First-principles data

hexagonal close-packed elemental magnesium by MEAM (force field) (remark: without LO-TO splitting) -> highest-frequency Γ mode without LO–TO splitting 248 cm^-1 [experiment: highest zone-centre phonon = 7.23 THz (hcp, 290 K, Γ3+ mode, from force-constant fit to measured phonon data)]
AlRu3YSi [#194] by MACE-MPA-0 (machine-learned potential) -> enthalpy of formation -0.52 eV/atom